{"formula": "Li₂CuF₄", "sg": "#7", "xc": "DFT (r2SCAN)", "crystallographic density Dx [g/cm³]": 3.61, "signed distance to the hull of all other phases (positive above) [meV atom⁻¹]": 20, "cohesive energy Ec [eV/atom]": 4.09}
{"formula": "Hf₅O₂N₅", "sg": "#12", "xc": "DFT (LDA)", "crystallographic density Dx [g/cm³]": 12.31, "signed distance to the hull of all other phases (positive above) [meV atom⁻¹]": 35, "electronic density of states at the Fermi level N(EF) [per eV per atom]": 0.10}
{"formula": "Sr₃Ag₂Ga₉", "sg": "#71", "xc": "DFT (r2SCAN)", "crystallographic density Dx [g/cm³]": 6.30, "signed distance to the hull of all other phases (positive above) [meV atom⁻¹]": 41, "cohesive energy Ec [eV/atom]": 3.03, "electronic density of states at the Fermi level N(EF) [per eV per atom]": 0.22}
{"formula": "Zr9Mo4B", "sg": "P63/mmc", "xc": "DFT (r2SCAN)", "crystallographic density Dx [g/cm³]": 7.30, "signed distance to the hull of all other phases (positive above) [meV atom⁻¹]": 35, "cohesive energy Ec [eV/atom]": 5.84, "electronic density of states at the Fermi level N(EF) [per eV per atom]": 0.71}
{"formula": "delafossite silver gallium oxide", "sg": "#166", "xc": "r2SCAN+U", "crystallographic density Dx [g/cm³]": 7.27}
{"formula": "LiSc₄Se₅", "sg": "#87", "xc": "DFT (r2SCAN)", "crystallographic density Dx [g/cm³]": 4.78, "signed distance to the hull of all other phases (positive above) [meV atom⁻¹]": 3, "cohesive energy Ec [eV/atom]": 4.87, "electronic density of states at the Fermi level N(EF) [per eV per atom]": 0.39}
{"formula": "Hg₂CdS₃", "sg": "#36", "xc": "r2SCAN+rVV10", "crystallographic density Dx [g/cm³]": 6.64, "signed distance to the hull of all other phases (positive above) [meV atom⁻¹]": 32, "cohesive energy Ec [eV/atom]": 2.40}
{"formula": "Ba₄InO", "sg": "#63", "xc": "rev-vdW-DF2", "crystallographic density Dx [g/cm³]": 5.17, "signed distance to the hull of all other phases (positive above) [meV atom⁻¹]": 58, "electronic density of states at the Fermi level N(EF) [per eV per atom]": 0.44}
{"formula": "LiNbO3-type magnesium metastannate", "xc": "DFT (r2SCAN)", "crystallographic density Dx [g/cm³]": 5.70, "signed distance to the hull of all other phases (positive above) [meV atom⁻¹]": 6, "cohesive energy Ec [eV/atom]": 5.01}
{"formula": "CaZrP₂", "sg": "#141", "xc": "DFT (r2SCAN)", "crystallographic density Dx [g/cm³]": 3.81, "signed distance to the hull of all other phases (positive above) [meV atom⁻¹]": 76, "cohesive energy Ec [eV/atom]": 5.04, "electronic density of states at the Fermi level N(EF) [per eV per atom]": 0.09}
{"formula": "RbPrTe4", "sg": "P4/nbm", "xc": "r2SCANh", "crystallographic density Dx [g/cm³]": 5.42, "signed distance to the hull of all other phases (positive above) [meV atom⁻¹]": -10}
{"formula": "Y₃AlS₆", "sg": "#36", "xc": "r2SCAN+rVV10", "crystallographic density Dx [g/cm³]": 3.57, "signed distance to the hull of all other phases (positive above) [meV atom⁻¹]": -2, "cohesive energy Ec [eV/atom]": 5.67}
{"formula": "Heusler CuAuZn2", "sg": "Fm-3m", "xc": "DFT-PBEsol", "crystallographic density Dx [g/cm³]": 11.66, "signed distance to the hull of all other phases (positive above) [meV atom⁻¹]": 19, "electronic density of states at the Fermi level N(EF) [per eV per atom]": 0.24}
{"formula": "Y₁₆RhSi₃₁", "sg": "#42", "xc": "DFT (r2SCAN)", "crystallographic density Dx [g/cm³]": 4.33, "signed distance to the hull of all other phases (positive above) [meV atom⁻¹]": 74, "cohesive energy Ec [eV/atom]": 5.12, "electronic density of states at the Fermi level N(EF) [per eV per atom]": 0.45}
{"formula": "MgSb₄Te₇", "sg": "#164", "xc": "vdW-DF3-opt2", "crystallographic density Dx [g/cm³]": 6.15, "signed distance to the hull of all other phases (positive above) [meV atom⁻¹]": 4}
{"formula": "silicon monoselenide", "sg": "#62", "case": "treated as non-magnetic", "xc": "r2SCAN+rVV10", "crystallographic density Dx [g/cm³]": 4.11, "cohesive energy Ec [eV/atom]": 3.91, "electronic density of states at the Fermi level N(EF) [per eV per atom]": 0.035}
{"formula": "LaAu₁₁Ga", "sg": "#12", "xc": "DFT (r2SCAN)", "crystallographic density Dx [g/cm³]": 15.89, "signed distance to the hull of all other phases (positive above) [meV atom⁻¹]": 19, "cohesive energy Ec [eV/atom]": 3.67, "electronic density of states at the Fermi level N(EF) [per eV per atom]": 0.29}
{"formula": "K₂Mg₂Si₂O₇", "sg": "#162", "xc": "DFT (r2SCAN)", "crystallographic density Dx [g/cm³]": 3.33, "signed distance to the hull of all other phases (positive above) [meV atom⁻¹]": 12, "cohesive energy Ec [eV/atom]": 5.46}
{"formula": "Y4CN", "sg": "Imma", "xc": "DFT (r2SCAN)", "crystallographic density Dx [g/cm³]": 4.83, "signed distance to the hull of all other phases (positive above) [meV atom⁻¹]": 40, "cohesive energy Ec [eV/atom]": 5.64, "electronic density of states at the Fermi level N(EF) [per eV per atom]": 0.58}
{"formula": "SrSbF5", "sg": "Pbcm", "xc": "r2SCAN+rVV10", "crystallographic density Dx [g/cm³]": 4.79, "signed distance to the hull of all other phases (positive above) [meV atom⁻¹]": -38, "cohesive energy Ec [eV/atom]": 4.62}
{"formula": "ScTiSb", "sg": "I4/mmm", "xc": "r2SCAN+rVV10", "crystallographic density Dx [g/cm³]": 5.70, "cohesive energy Ec [eV/atom]": 4.80, "electronic density of states at the Fermi level N(EF) [per eV per atom]": 0.554}
{"formula": "zincblende indium phosphide", "sg": "#216", "xc": "DFT (r2SCAN)", "crystallographic density Dx [g/cm³]": 4.70, "signed distance to the hull of all other phases (positive above) [meV atom⁻¹]": -281, "cohesive energy Ec [eV/atom]": 3.27, "expt.": "density 4.783 g/cm³ (zincblende), cohesive energy 3.48 eV per atom"}
{"formula": "ScCu2", "sg": "I4/mmm", "xc": "DFT-PBEsol", "crystallographic density Dx [g/cm³]": 6.56, "signed distance to the hull of all other phases (positive above) [meV atom⁻¹]": -10, "electronic density of states at the Fermi level N(EF) [per eV per atom]": 0.39}
{"formula": "Ba4Zr3TiO12", "sg": "R3m", "case": "no spin", "xc": "r2SCANh", "crystallographic density Dx [g/cm³]": 6.19}